Calculations on Rh₂BiSb (space group No. 11) with r²SCAN+D4 yield a shear modulus of 49 GPa and a Young's modulus of 132 GPa.